## P₄Pd₆Y (P-6m2)
DFT-r2SCAN results
⟨q_Bader⟩(Y): 1.81 e
⟨q_Bader⟩(Pd): -0.09 e
⟨q_Bader⟩(P): -0.32 e

## Ba₄Cd₃Li₂P₆ (Cmcm)
r2SCAN+rVV10 results
splitting of the top two valence bands: 0.00 eV

## MgOZr₃ (Cmcm)
DFT-r2SCAN results
compression modulus: 109 GPa

## Br₅KPbSn (C2/c)
r2SCAN+rVV10 results
minimum Sn–Br interatomic distance: 2.74 Å
minimum Pb–Br interatomic distance: 2.98 Å
minimum K–Br interatomic distance: 3.26 Å